Calculated properties

ordered Mg0.5Cd1.5InBi in Fmmm
functional: r2SCAN meta-GGA
density of states within about 0.4 eV of the Fermi energy: 0.389 states/eV per atom
maximum zone-centre vibrational frequency of the computational cell: 171.8 cm-1